Computed values

Within rigid-ion Morse (force field), SnGeSi2O8 [Pm] (+0.8% uniaxial strain along [001]) is found to have an energy relative to the unstrained structure of 0.603 meV atom⁻¹ and a uniaxial stress σ (positive in tension) of 2.544 GPa. Cr1 N2 Nb1 [P-6m2] was studied in PBEsol, where its ρ equals 7.660 g/cm^3, its average nearest-neighbor distance ⟨d_NN⟩ equals 2.091 Å, its cell parameter a equals 2.828 Å, its c equals 5.412 Å and its average Cr-site bond length (6 nearest neighbors) equals 2.059 Å. orthorhombic SiSe₂ was studied in r2SCAN+rVV10, where its CBM effective mass equals 0.65 m0. SrFeCO2 [P4/mmm] (+1.2% biaxial strain in the (100) plane) was studied in SevenNet-l3i5 (machine-learned potential), where its mean atomic volume equals 12 Å³ per atom. CdPbSSe [P3m1] was studied in revPBE, where its directionally averaged hole effective mass (harmonic mean) equals 0.899 m0. As2 Fe4 Gd1 [P4₂/mnm] was studied in PBE+U, where its formation energy per atom equals -0.4 eV atom⁻¹. Ge3 Si2 Sn1 [C222] (biaxial ε_∥ = +1%, (001) plane) was studied in PBEsol (remark: doubtful: the gap is so narrow that the bands may be inverted), where its directionally averaged hole effective mass (harmonic mean) equals 0.069 m0. B2 Ga1 N2 P1 [P3m1] was studied in LDA, where its cell parameter a equals 2.983 Å, its c equals 7.389 Å, its ρ equals 4.384 g/cm^3 and its average nearest-neighbor distance ⟨d_NN⟩ equals 1.640 Å. Al3GaSb2As2 [Fmm2] was studied in RPBE, where its directionally averaged hole effective mass (harmonic mean) equals 0.129 m0. Ba1 Hf1 S3 [P4mm] (same cell size and shape as SrHfS₃) was studied in PBEsol, where its directionally averaged hole effective mass (harmonic mean) equals 0.570 m0. Within PBE, Co1 Fe2 Pd1 [R3m] (same cell size and shape as Fe₂CoNi) (remark: doubtful) is found to have a degree of spin polarisation around E_F of -43.42 %. omega-Ti was studied in r2SCAN, where its density of electronic states g(E) within roughly 0.4 eV on either side of the Fermi level equals 0.912 states/eV per atom. Within PBEsol, Al2 Ba1 O6 Sn1 [P4/mmm] (at 12 GPa) is found to have a dilatation ΔV/V of -5.826 %. Cs2BrI [P4/mmm] (-1.5% biaxial strain in the (001) plane, other dimensions held) was studied in PBE, where its lowest q = 0 optical phonon frequency ν_opt (minus sign if imaginary) equals 33.20 cm⁻¹ and its relative permittivity ε_r (electronic contribution, averaged over directions) equals 3.150. Within LDA, Ba1 O8 Ti1 V2 [I-4m2] is found to have a mean atomic volume of 13 Å³ per atom. Within LDA, a two-dimensional (2D) nanosheet of Bi1 Ge1 S4 Sb1 (under an in-plane biaxial strain of +0.8%) (remark: doubtful) is found to have a workfunction of 6.2 eV. wurtzite CdTe was studied in PBEsol, where its Voigt–Reuss–Hill shear modulus equals 14.10 GPa, its E_VRH equals 38.05 GPa, its C11 equals 61.84 GPa, its C12 equals 34.69 GPa and its C13 equals 28.18 GPa. In the lab, CdTe (F-43m) shows a shear modulus of 14.2 GPa. In the lab, CdTe (phase not stated) shows a Young's modulus of 35.9 GPa (polycrystal, 77 K, hot-pressed Irtran). Within PBE+D3(BJ), W3VS7Se [P3m1] (-1.2% biaxial strain in the (0001) plane) is found to have a strain perpendicular to the (0001) plane of 0.410 %. Within PET-MAD-S 1.6 (machine-learned potential), CdZn3O4 [Pm] (+3% biaxial strain in the (001) plane) is found to have a mean atomic volume of 13 Å³ per atom. Within PBEsol, orthorhombic CrVO4 [Cmcm] (+1.6% biaxial strain in the (010) plane) (remark: not the ground state) is found to have a net magnetization of 0.5 Bohr magnetons per atom. Within PBEsol, Ca1 O6 Pb1 Zr2 [P4/mmm] is found to have a cell parameter a of 4.116 Å, a c of 8.242 Å, a ρ of 6.252 g/cm^3, an average nearest-neighbor distance ⟨d_NN⟩ of 2.219 Å and a shortest interatomic distance involving Pb of 2.911 Å. S7 Se1 Ta1 W3 [P3m1] (under +1.5% shear between [1-100] and [0001]) was studied in PBE+D3(BJ), where its density of electronic states g(E) within roughly 0.4 eV on either side of the Fermi level equals 0.176 states/eV per atom, its energy relative to the unstrained structure equals 0.229 meV atom⁻¹ and its shear stress τ equals 0.275 GPa. Within SevenNet-l3i5 (machine-learned potential), O5 Sn1 W1 [Cc] (at 4 GPa) is found to have a mean atomic volume of 12 Å³ per atom. Within TPSS, Bi2 Mg2 Sr1 [P-3m1] is found to have a CBM effective mass of 0.04 m0.